First-principles data

Calculations on Mo(cyclo[CCHCHCHCH])(CH<sub>2</sub>CHCH<sub>2</sub>)(CO)<sub>2</sub> on Mo(110) with rev-vdW-DF2 yield a shortest bond between an Mo atom of the adsorbate and an Mo atom of the surface of 2.65 angstrom, a shortest C–Mo bond length between adsorbate and surface of 2.12 angstrom, a shortest O–Mo bond length between adsorbate and surface of 2.11 angstrom, a r<sub>max</sub>(Mo–C), adsorbate-internal bonds of 2.32 angstrom, a longest C–C bond in the adsorbed species of 1.48 angstrom and a C–O bond distance in the adsorbate of 1.38 angstrom.